Calculated properties

Q: What does PBEsol give for TaCuCo4 (F-43m, no. 216)?
A: The average volume per atom is 12 A^3/atom.

Q: What does rVV10 give for SrMgAl4 (P6/mmm, no. 191) (+1% strain applied along the [11-20] axis) (remark: doubtful: the k-mesh, or the interpolation on it, may be too coarse)?
A: The average volume per atom is 23 A^3/atom.